Relaxed structures from a DFT study of randomly placed Sn atoms on Ru sites in Ru (P63/mmc); 6.2 per 100 lattice sites

They can include metastable forms, forms that only their symmetry keeps from distorting, and reference structures, such as a clean host or a free molecule. Many lattices were held, and may come from another functional. Learned potentials proposed many of the starting structures, and made any amorphous part.

A periodic cell (180 Ru and 12 Sn atoms), relaxed in PBEsol with the lattice free:
192
Lattice="5.4191 -9.3767 -8.5883 10.8187 -0.015 8.5924 -5.4015 -9.3764 8.5992" pbc="T T T"
Ru 5.441 -10.88 -5.366
Ru 4.061 -8.589 -5.428
Ru 6.752 -8.61 -5.425
Ru 9.486 -10.205 -3.292
Ru 4.018 -10.128 -3.327
Ru 6.835 -10.122 -3.327
Ru 2.717 -7.781 -3.312
Ru 5.422 -7.845 -3.324
Ru 8.084 -7.775 -3.331
Ru 4.004 -5.521 -3.331
Ru 2.685 -12.5 -3.169
Ru 5.471 -12.531 -3.247
Sn 5.419 -10.889 -1.16
Sn 9.5 -8.545 -1.163
Sn 2.706 -15.636 -1.082
Ru 4.049 -13.274 -1.123
Ru 6.829 -13.344 -1.113
Ru 1.329 -13.239 -1.069
Ru 8.134 -10.99 -1.101
Ru 10.861 -10.982 -1.098
Sn 1.374 -8.683 -1.063
Ru 4.073 -8.565 -1.086
Ru 6.766 -8.563 -1.076
Ru 12.244 -8.605 -1.083
Ru 2.712 -6.233 -1.063
Sn 5.4 -6.214 -1.076
Ru 8.155 -6.213 -1.098
Ru 1.375 -3.836 -1.075
Ru 2.709 -11.004 -1.044
Ru 3.98 -3.871 -1.009
Ru 12.242 -10.153 1.047
Ru 0.033 -3.101 1.013
Ru 5.394 -3.104 1.001
Ru 0.019 -17.189 1.068
Ru 2.718 -17.218 1.142
Ru 4.087 -14.926 1.14
Ru 6.831 -14.933 1.087
Ru 1.342 -14.839 1.127
Ru 8.161 -12.59 1.097
Ru 10.841 -12.601 1.078
Ru 0.011 -12.513 1.12
Ru 2.663 -12.505 1.076
Ru 14.873 -10.173 1.057
Ru 6.75 -10.121 1.13
Ru 8.078 -7.788 1.127
Ru 10.871 -7.773 1.12
Ru 13.526 -7.829 1.082
Ru 1.376 -5.46 1.147
Ru 6.817 -5.494 1.095
Ru 9.481 -5.485 1.087
Ru 2.693 -3.12 1.092
Ru 1.346 -0.772 1.063
Sn 5.425 -12.573 1.173
Ru 1.373 -10.199 1.171
Sn 9.484 -10.226 1.18
Ru 4.011 -10.115 1.166
Ru 5.412 -7.868 1.166
Ru -0.019 -7.834 1.19
Ru 2.74 -7.801 1.161
Ru 4.025 -5.456 1.168
Ru -1.379 -13.295 3.144
Ru 4.085 -17.986 3.248
Ru 0.008 -15.635 3.222
Ru 2.727 -15.63 3.185
Ru 5.432 -15.619 3.232
Ru 1.381 -13.282 3.179
Ru 9.49 -13.297 3.244
Ru 12.121 -13.312 3.215
Ru 0.001 -10.927 3.192
Ru 13.503 -10.907 3.193
Ru -1.348 -8.601 3.235
Ru 1.358 -8.596 3.231
Ru 12.179 -8.635 3.225
Ru 0.041 -6.295 3.234
Ru 5.379 -6.302 3.224
Ru 8.149 -6.299 3.242
Ru 13.525 -6.265 3.168
Ru 10.817 -6.245 3.239
Sn -1.366 -3.891 3.204
Ru 1.426 -3.911 3.223
Ru 3.995 -3.905 3.248
Sn 6.762 -3.905 3.241
Ru 9.532 -3.913 3.215
Ru 2.704 -1.57 3.169
Ru 5.394 -1.518 3.209
Ru 8.126 -15.643 3.257
Ru 4.039 -13.316 3.326
Ru 6.822 -13.329 3.339
Ru 2.721 -10.963 3.26
Ru 8.076 -10.997 3.339
Ru 10.859 -11.007 3.308
Ru 5.407 -10.912 3.325
Ru 4.071 -8.599 3.293
Ru 6.78 -8.605 3.281
Ru 9.446 -8.567 3.292
Ru 2.713 -6.248 3.27
Ru 5.475 -17.166 5.279
Ru 1.42 -14.893 5.286
Ru 12.145 -14.846 5.313
Ru 12.198 -10.213 5.303
Ru -2.697 -7.867 5.307
Ru 10.814 -7.828 5.29
Ru 12.206 -5.458 5.288
Ru 9.426 -5.446 5.297
Ru 8.128 -17.2 5.382
Ru 4.084 -14.863 5.397
Ru 6.787 -14.872 5.392
Ru 9.474 -14.866 5.377
Ru -2.758 -12.481 5.354
Sn 0 -12.513 5.39
Ru 2.76 -12.499 5.38
Ru 5.421 -12.525 5.37
Ru 8.137 -12.52 5.425
Ru 10.823 -12.536 5.399
Ru 4.058 -10.159 5.418
Ru 6.786 -10.15 5.41
Ru 9.476 -10.172 5.359
Ru -1.379 -10.11 5.36
Ru 1.397 -10.119 5.367
Ru 0.014 -7.829 5.396
Ru 2.701 -7.824 5.365
Ru 5.424 -7.814 5.378
Ru 8.115 -7.817 5.397
Ru -1.303 -5.51 5.357
Ru 1.363 -5.488 5.356
Ru 4.074 -5.473 5.399
Ru 10.825 -3.158 5.376
Ru 2.72 -3.131 5.381
Ru 5.39 -3.125 5.42
Ru 8.146 -3.115 5.443
Ru 6.759 -0.772 5.37
Ru 6.77 -5.512 5.45
Ru 9.477 -17.972 7.509
Ru 10.761 -15.653 7.534
Ru 5.443 -15.552 7.522
Ru 8.133 -15.649 7.52
Ru 4.084 -13.29 7.527
Ru 6.778 -13.303 7.517
Ru 9.488 -13.303 7.522
Ru 2.693 -10.962 7.453
Ru 5.454 -10.966 7.462
Ru 10.789 -11.028 7.538
Ru -2.701 -10.944 7.51
Ru 8.138 -10.94 7.527
Ru -4.086 -8.641 7.509
Ru -1.306 -8.638 7.541
Ru 1.372 -8.605 7.516
Ru 4.071 -8.564 7.473
Ru 6.776 -8.606 7.529
Ru 9.41 -8.638 7.521
Ru 0.081 -6.28 7.524
Ru 2.698 -6.259 7.506
Ru 5.426 -6.271 7.53
Sn 10.775 -6.173 7.504
Ru 4.057 -3.919 7.532
Ru 6.761 -3.917 7.483
Ru 9.436 -3.839 7.547
Ru 8.112 -1.553 7.501
Ru 10.835 -1.546 7.51
Ru 1.422 -13.247 7.597
Ru 0.001 -10.894 7.58
Ru 8.04 -6.281 7.556
Ru 2.748 -12.546 9.643
Ru 8.064 -3.101 9.599
Ru 6.768 -14.852 9.684
Ru 9.473 -14.871 9.651
Ru 5.459 -12.568 9.666
Ru 8.115 -12.503 9.66
Ru -1.335 -10.156 9.681
Ru 1.307 -10.153 9.699
Sn 4.082 -10.163 9.662
Ru 6.837 -10.173 9.69
Ru 9.455 -10.176 9.66
Ru 0.019 -7.817 9.676
Ru 2.682 -7.773 9.676
Ru 5.456 -7.787 9.693
Ru 8.122 -7.841 9.681
Ru 4.058 -5.493 9.657
Ru 6.751 -5.486 9.686
Ru 9.419 -5.496 9.676
Ru 6.768 -13.274 11.803
Ru 8.136 -10.955 11.823
Ru 1.38 -8.608 11.808
Ru 6.77 -8.606 11.811
Ru 5.405 -6.273 11.822
Ru 8.074 -6.319 11.847
Ru 5.44 -10.975 11.892
Ru 2.708 -10.892 11.877
Ru 4.069 -8.585 11.896
Ru 4.067 -10.161 13.959
Ru 6.779 -10.164 13.962
Ru 5.43 -7.815 13.98

A periodic cell (180 Ru and 12 Sn atoms), relaxed in PBEsol with the lattice free:
192
Lattice="-8.1132 9.3702 -4.3005 -2.7012 4.6822 12.8895 10.8248 9.3763 -0.0001" pbc="T T T"
Ru -6.738 8.618 -3.32
Ru -2.714 10.948 -3.257
Ru -1.346 13.284 -3.261
Ru 2.668 15.627 -3.313
Ru 1.34 17.951 -3.279
Ru -5.4 10.95 -3.236
Ru -4.054 13.28 -3.228
Ru -0.002 15.617 -3.236
Sn -3.978 5.435 -1.156
Ru -5.352 7.876 -1.168
Ru -1.245 5.46 -1.081
Ru 1.365 5.488 -1.067
Ru -0.039 7.749 -1.094
Ru 2.711 7.715 -1.069
Ru -2.678 7.882 -1.091
Ru -1.432 10.141 -1.115
Sn 4.155 10.144 -1.055
Ru -6.719 10.202 -1.101
Ru -4.054 10.169 -1.111
Sn 1.237 10.154 -1.058
Ru -5.407 12.488 -1.116
Ru -2.698 12.499 -1.079
Ru -0.043 12.572 -1.108
Ru -1.354 14.841 -1.099
Ru 1.315 14.781 -1.083
Ru 4.02 14.812 -1.079
Ru -0.056 17.166 -1.087
Sn 2.718 17.192 -1.079
Ru -2.632 3.079 -1.026
Ru 6.848 10.11 -1.003
Ru 2.656 12.534 -1.025
Ru 5.435 12.487 -0.985
Ru -8.102 10.911 0.995
Ru -2.719 10.903 0.987
Ru -6.726 13.299 0.986
Ru -4.075 13.307 0.979
Ru -1.346 13.31 0.993
Ru 0.022 1.575 1.091
Ru -1.346 3.915 1.088
Ru 1.363 3.906 1.069
Ru 0.007 6.246 1.097
Ru 2.716 6.242 1.071
Ru 5.41 6.241 1.102
Ru -2.634 6.277 1.063
Ru 1.377 8.536 1.135
Ru -4.015 8.64 1.051
Ru -1.342 8.594 1.051
Ru 6.764 8.569 1.08
Ru -6.799 8.705 1.132
Ru -5.414 10.946 1.062
Ru 8.139 10.931 1.078
Ru 4.031 13.212 1.095
Ru 6.789 13.232 1.107
Ru 1.332 13.273 1.055
Ru -2.708 15.615 1.068
Ru -0.001 15.62 1.052
Ru 2.591 15.615 1.138
Sn 5.292 15.718 1.074
Ru -1.352 17.96 1.071
Ru 4.049 8.547 1.165
Ru 2.711 10.932 1.161
Ru 5.463 10.896 1.172
Ru -0.046 10.956 1.156
Ru 1.331 17.982 1.154
Ru 0.003 3.131 3.225
Ru -1.27 5.463 3.225
Ru 1.359 5.479 3.203
Ru 4.055 5.483 3.21
Ru -0.018 7.799 3.231
Ru 2.707 7.786 3.248
Ru 5.424 7.801 3.243
Ru -2.678 7.869 3.218
Ru -4.089 10.121 3.214
Ru -1.351 10.068 3.165
Ru 1.364 10.125 3.168
Ru 4.075 10.141 3.229
Ru 9.45 10.193 3.203
Ru 5.393 12.41 3.184
Ru 8.171 12.417 3.229
Sn -8.112 12.51 3.194
Ru -5.403 12.49 3.208
Sn -2.696 12.499 3.207
Ru 0.044 12.532 3.164
Ru 2.662 12.485 3.189
Ru 1.337 14.825 3.23
Ru 3.985 14.839 3.232
Ru -4.079 14.905 3.21
Ru -1.341 14.905 3.203
Ru -2.707 17.184 3.221
Ru -0.007 17.174 3.221
Ru 2.708 17.202 3.204
Ru 1.31 19.491 3.246
Sn -3.996 5.427 3.308
Ru -5.415 7.9 3.288
Ru -6.721 10.117 3.255
Ru 6.806 10.129 3.255
Ru -1.386 3.919 5.306
Ru -0.008 15.611 5.341
Ru 2.645 15.66 5.347
Ru 0.024 6.24 5.394
Ru -2.646 6.283 5.45
Ru 2.704 6.254 5.355
Ru -1.36 8.538 5.39
Ru 1.384 8.534 5.372
Ru -4.032 8.597 5.382
Ru 4.054 8.585 5.369
Ru 5.438 10.845 5.396
Ru -8.109 10.926 5.4
Ru -2.763 10.919 5.443
Sn -0.005 10.928 5.37
Ru 2.745 10.871 5.383
Ru 8.129 10.933 5.382
Ru -5.394 10.952 5.37
Sn 4.079 13.246 5.387
Ru -9.493 13.3 5.424
Ru -6.727 13.296 5.435
Ru -4.066 13.298 5.433
Ru 1.328 13.331 5.396
Ru -1.361 13.364 5.446
Ru -5.403 15.636 5.374
Ru -2.696 15.614 5.362
Ru 5.431 15.696 5.44
Ru -4.062 17.97 5.363
Ru -1.363 17.964 5.353
Ru 1.367 17.96 5.377
Ru 4.059 17.991 5.364
Ru -0.009 20.316 5.363
Ru 6.836 13.217 5.453
Ru -5.392 7.861 7.447
Ru -0.029 17.171 7.424
Ru 2.738 17.172 7.415
Ru 1.353 19.543 7.431
Ru 1.392 5.534 7.533
Ru 0.008 7.81 7.532
Ru 2.712 7.787 7.547
Ru -4.044 10.149 7.505
Ru 4.058 10.149 7.526
Ru 6.773 10.143 7.547
Ru -6.752 10.168 7.515
Ru -8.104 12.509 7.464
Ru -5.395 12.513 7.509
Ru -2.706 12.497 7.506
Ru -1.367 14.847 7.524
Ru 1.354 14.841 7.524
Ru 4.03 14.838 7.502
Ru 6.812 14.818 7.45
Ru -6.754 14.865 7.511
Ru -4.07 14.856 7.502
Ru -5.407 17.181 7.531
Ru -2.713 17.19 7.469
Ru -1.355 19.505 7.499
Ru 0.01 21.864 7.541
Ru -1.355 5.524 7.553
Ru -2.688 7.807 7.563
Ru -1.364 10.13 7.6
Ru 1.389 10.125 7.605
Ru 2.684 12.447 7.587
Ru 0.002 12.497 7.573
Ru 5.453 12.467 7.609
Ru 8.067 12.479 7.567
Ru -8.084 11.012 9.565
Ru -5.358 10.967 9.556
Ru -6.754 13.283 9.631
Ru -4.043 13.287 9.634
Ru -1.349 13.262 9.611
Ru 1.34 13.255 9.629
Ru -2.744 15.645 9.578
Ru -0.02 15.566 9.57
Ru 2.722 15.596 9.592
Sn 5.454 15.608 9.641
Sn 1.36 17.947 9.637
Ru -1.417 17.961 9.629
Ru 4.102 17.969 9.574
Ru 0.007 6.248 9.675
Ru -2.627 6.262 9.699
Ru -4.013 8.644 9.667
Ru -1.343 8.583 9.694
Ru 1.365 8.574 9.691
Ru -2.708 10.925 9.661
Ru 0.01 10.925 9.65
Ru 2.722 10.919 9.693
Ru 5.418 10.911 9.699
Ru 4.04 13.217 9.651
Ru 6.792 13.223 9.702
Ru -1.328 5.496 11.824
Ru -2.689 7.805 11.85
Ru 0.015 7.805 11.806
Ru 1.352 10.156 11.812
Ru 4.054 10.157 11.803
Ru 2.746 12.423 11.824
Ru 5.412 12.475 11.811
Ru 6.801 14.833 11.884

A periodic cell (180 Ru and 12 Sn atoms), relaxed in PBEsol with the lattice free:
192
Lattice="1.3522 -2.3484 12.8964 -12.1742 -7.0273 0.0038 6.7621 -11.7073 -4.2924" pbc="T T T"
Ru 1.283 -14.88 -3.311
Ru -1.359 -14.837 -3.257
Ru -5.406 -17.198 -3.222
Ru -2.707 -17.181 -3.241
Ru -4.06 -14.828 -3.203
Ru -0.072 -12.467 -3.203
Sn 2.702 -12.494 -3.236
Ru 5.48 -12.482 -3.235
Ru 4.098 -10.111 -3.211
Ru -2.683 -15.627 -1.183
Ru -4.076 -13.231 -1.167
Ru -4.06 -17.955 -1.075
Ru -5.44 -15.63 -1.146
Ru -0.087 -15.61 -1.084
Ru -6.723 -13.294 -1.115
Ru -1.393 -13.294 -1.142
Ru 1.305 -13.23 -1.064
Ru -8.116 -10.889 -1.149
Ru -5.42 -10.929 -1.08
Ru -2.711 -10.911 -1.081
Ru -0.004 -10.902 -1.137
Ru 5.419 -10.938 -1.089
Ru -6.758 -8.571 -1.063
Ru -4.07 -8.578 -1.105
Ru -1.359 -8.558 -1.093
Ru 1.347 -8.59 -1.082
Ru 4.058 -8.569 -1.078
Ru -2.72 -6.256 -1.1
Ru 2.674 -6.275 -1.116
Ru 0.007 -6.248 -1.099
Ru 1.376 -3.906 -1.098
Ru 4.097 -13.204 -1.028
Ru 2.711 -10.905 -1.017
Ru -2.688 -3.15 0.94
Ru -2.716 -17.206 1.012
Sn -4.06 -14.837 1.041
Ru -2.739 -12.46 0.996
Ru -4.088 -10.126 0.995
Ru -1.375 -10.067 0.972
Ru -2.711 -7.804 1.048
Ru -4.06 -5.476 0.999
Ru -1.366 -5.484 0.963
Ru 1.293 -5.436 1.039
Ru 0.065 -3.077 0.95
Ru -5.437 -17.22 1.087
Ru -6.809 -14.875 1.064
Ru -1.33 -14.881 1.092
Sn -8.129 -12.475 1.088
Sn -0.013 -12.478 1.116
Ru 2.762 -12.482 1.074
Ru 5.412 -12.51 1.068
Ru -5.38 -12.423 1.076
Ru -9.496 -10.096 1.051
Ru -6.717 -10.094 1.067
Ru 1.372 -10.105 1.061
Ru 4.047 -10.136 1.079
Ru 2.694 -7.88 1.065
Ru -10.818 -7.805 1.069
Ru -8.109 -7.823 1.068
Ru -5.433 -7.798 1.067
Ru 0.012 -7.808 1.055
Ru -6.775 -5.452 1.064
Ru 1.324 -14.884 1.166
Ru 5.385 -10.969 3.147
Ru 1.386 -8.61 3.148
Ru 0.039 -6.261 3.124
Sn -1.219 -3.806 3.126
Ru -4.089 -18.001 3.171
Sn -1.352 -17.973 3.224
Ru -5.422 -15.595 3.224
Ru 2.698 -15.638 3.237
Ru -5.468 -10.923 3.227
Sn -2.705 -10.918 3.234
Ru 2.689 -10.927 3.212
Ru -9.481 -8.593 3.215
Ru -6.732 -8.595 3.224
Ru 4.051 -8.592 3.219
Ru -4.083 -8.517 3.204
Ru -1.367 -8.525 3.153
Ru -8.127 -6.252 3.223
Ru -5.456 -6.299 3.198
Ru -2.713 -6.309 3.184
Sn -4.146 -3.895 3.22
Ru 1.456 -3.918 3.217
Ru 0.059 -1.461 3.23
Ru -2.704 -15.576 3.308
Ru 0.01 -15.557 3.267
Ru -6.735 -13.277 3.3
Ru -4.069 -13.285 3.292
Ru -1.335 -13.349 3.331
Ru 1.377 -13.3 3.339
Ru 4.058 -13.265 3.26
Ru 6.772 -13.257 3.261
Ru -8.108 -10.863 3.283
Ru 0.066 -10.911 3.317
Ru 2.659 -6.271 3.28
Ru -6.817 -14.847 5.344
Ru -8.146 -12.485 5.305
Ru -5.374 -12.47 5.344
Ru -8.123 -7.846 5.289
Ru -6.738 -5.459 5.295
Ru -4.03 -19.581 5.401
Sn -5.418 -17.199 5.383
Ru 0.011 -17.164 5.448
Ru -1.354 -14.85 5.421
Ru 1.351 -14.851 5.409
Ru -4.028 -14.79 5.397
Ru 4.042 -14.825 5.41
Ru 5.4 -12.557 5.366
Ru 0.005 -12.496 5.39
Ru 2.727 -12.482 5.384
Ru -9.477 -10.156 5.39
Ru 1.399 -10.233 5.405
Ru 3.992 -10.152 5.361
Ru -6.753 -10.149 5.396
Ru -2.785 -7.866 5.388
Sn 0.059 -7.91 5.396
Ru -10.824 -7.814 5.381
Ru -5.409 -7.818 5.397
Ru 2.777 -7.821 5.393
Ru 1.378 -5.44 5.386
Ru 0.062 -3.066 5.436
Ru -2.674 -17.157 5.469
Ru -2.705 -12.516 5.482
Ru -1.346 -10.209 5.467
Ru -4.092 -10.115 5.458
Ru -4.148 -5.495 5.45
Sn -1.412 -5.44 5.469
Ru -2.738 -3.058 5.488
Ru 2.672 -15.629 7.45
Ru -1.345 -17.969 7.522
Ru 0.007 -15.611 7.539
Sn -6.765 -13.274 7.534
Ru 1.354 -13.277 7.524
Ru 4.059 -13.258 7.479
Ru 6.77 -13.28 7.533
Ru -8.135 -10.87 7.531
Ru -5.406 -10.871 7.548
Ru -2.711 -10.941 7.535
Ru 0.004 -10.941 7.539
Ru 2.715 -10.945 7.525
Ru -9.509 -8.651 7.529
Ru -6.736 -8.64 7.543
Ru 4.024 -8.65 7.541
Ru 2.639 -6.266 7.534
Ru 1.381 -3.92 7.521
Ru -4.039 -17.975 7.616
Ru -5.355 -15.639 7.606
Ru -2.709 -15.612 7.552
Ru -3.994 -13.29 7.567
Ru -1.355 -13.277 7.558
Ru 5.381 -10.937 7.6
Ru -4.068 -8.592 7.558
Ru -1.389 -8.595 7.621
Ru 1.392 -8.617 7.627
Ru -5.369 -6.265 7.569
Ru -2.744 -6.289 7.637
Ru -1.355 -3.867 7.626
Ru 0.043 -6.249 7.656
Ru -0.005 -12.481 9.642
Ru -5.429 -17.191 9.663
Ru -4.063 -14.822 9.678
Ru -1.342 -14.828 9.652
Ru -8.152 -12.472 9.723
Ru -5.377 -12.463 9.723
Ru -2.704 -12.493 9.697
Ru 2.663 -12.456 9.664
Ru -6.756 -10.158 9.692
Ru -1.362 -10.167 9.684
Ru 1.363 -10.179 9.697
Ru 4.038 -10.17 9.678
Ru -9.467 -10.137 9.693
Ru -4.062 -10.149 9.688
Ru -5.42 -7.824 9.701
Ru -2.72 -7.827 9.713
Ru -0.005 -7.828 9.69
Ru 2.716 -7.799 9.685
Ru -4.07 -5.485 9.686
Ru -1.361 -5.481 9.667
Ru 1.369 -5.473 9.705
Ru 0.034 -3.117 9.68
Ru -6.767 -14.872 9.766
Ru -8.122 -7.849 9.758
Ru -1.319 -3.913 11.735
Ru -8.109 -10.92 11.824
Ru -9.473 -8.597 11.848
Ru -4.071 -8.594 11.82
Ru -5.422 -6.266 11.818
Ru -2.715 -6.261 11.806
Ru 0.012 -6.258 11.796
Ru 1.368 -3.889 11.786
Ru -6.756 -8.613 11.852
